chlorinated monoclinic HfO₂(-111) (2.3 terminal Cl nm⁻², 6.9 bridging Cl nm⁻²), recoil ejection of Cl from the surface, kick 50° from the outward normal at a random open azimuth to the Cl atom, which has 1 Cl-Hf bond to the surface and is outermost, 1.31 nm² cell at 0 K / DFT-r2SCAN / pre-kick Cl-Hf surface-attachment bond length 2.42 Å / initial Bader charge of the Cl recoil atom -0.66 e / mean partial charge from Bader analysis on the hafnium attached to it before momentum transfer 2.57 e